Calculated properties

When Ti<sub>2</sub>FeCoSi [#44] is calculated with r²SCAN, the V/N is 14 Å³/atom.
We ran r²SCAN on MnCo<sub>2</sub>Si<sub>2</sub> [#12] and found that its V/N is 12 Å³/atom.
We ran r²SCAN on SrFe<sub>4</sub>Si<sub>2</sub>P<sub>2</sub> [#129] and found that its V/N is 15 Å³/atom.
We ran r²SCAN on CuIn<sub>2</sub>Si<sub>2</sub>N<sub>5</sub> [#4] and found that its V/N is 12 Å³/atom.
We ran r2SCAN+rVV10 on AlCrGeSe<sub>5</sub> [#2] and found that its V/N is 24 Å³/atom.
We ran r²SCAN on Ag<sub>5</sub>Al [#65] (no spin) and found that its V/N is 17 Å³/atom.
We ran r²SCAN on Ti<sub>2</sub>NbAl<sub>2</sub> [#62] and found that its V/N is 16 Å³/atom.
When Sc5Ge2 [Pnma] is calculated with r²SCAN, the V/N is 22 Å³/atom.